Computed values

Rb2In2B2P4O16(OH)2 [P-1] was studied in r2SCAN meta-GGA, where its me* (DOS) equals 0.61 m0, its effective density of states for electrons at T = 300 K equals 1.2e+19 cm⁻³, its energy separation to the next conduction band equals 1.16 eV, its effective mass of a hole (m*h) equals 8.0 m0, its mh* (DOS) equals 8.5 m0 and its Nv at 300 K equals 6.2e+20 cm⁻³.
La6Sb2PTe3 [No. 12] was studied in r2SCAN+rVV10, where its EF-referenced center of mass of the occupied Te 5p partial DOS equals -3.67 eV.
Within r2SCAN+rVV10, Y2SnTe [No. 141] is found to have a volume-specific absorption cross-section σ_abs/V of a small sphere in H₂O (400–700 nm) of 15 μm²/μm³ and a volume-specific absorption cross-section σ_abs/V of a small sphere in H₂O (700–1350 nm) of 6.4 μm²/μm³.
Sr2CaAu4Ga3 [No. 115] was studied in r2SCAN meta-GGA, where its modulus of elasticity equals 47.4 GPa, its Poisson ratio (ν) equals 0.37, its calculated density equals 8.68 g/cm³, its bulk modulus equals 61.2 GPa, its vl equals 3.12 km/s and its transverse elastic wave velocity vt equals 1.41 km/s.
Ca2In3Si2 [C2/m] was studied in r2SCAN meta-GGA, where its average Bader charge of Ca equals 1.34 e, its average Bader charge of In equals -0.20 e and its average Bader charge of Si equals -1.04 e.
Fe3AuN [No. 221] was studied in r2SCAN meta-GGA, where its ε2 at 3 eV excluding the intraband (Drude) term equals 15 and its ε2 at 5 eV excluding the intraband (Drude) term equals 14.
Within r2SCAN meta-GGA, Sc6MnGa5 [No. 71] is found to have a worst-axis resistivity scaling figure of merit ρ0 × λ of 22.1 ×10⁻¹⁶ Ω m² and a transport spin polarization of 46 %.
CeYH2Br4 [No. 187] was studied in r2SCAN+rVV10, where its magnetic moment equals 0.00 μB per atom.
AuSe3 [No. 62] was studied in r2SCAN+rVV10, where its average Bader charge of Au equals 0.14 e and its average Bader charge of Se equals -0.05 e.
Within r2SCAN+U, NaPuO(PO4) [No. 15] is found to have an average Bader charge of Na of 0.91 e, an average Bader charge of Pu of 2.54 e, an average Bader charge of P of 3.87 e and an average Bader charge of O of -1.46 e.
Zr2NiP [No. 11] was studied in r2SCAN meta-GGA, where its shear modulus of elasticity equals 91.0 GPa, its modulus of elasticity equals 230 GPa, its Poisson ratio (ν) equals 0.26, its calculated density equals 6.77 g/cm³, its bulk modulus equals 162 GPa and its universal anisotropy equals 0.13.
Within HSE06 hybrid DFT, FeAs2O4 [No. 135] is found to have a calculated minimum direct band gap of 2.83 eV.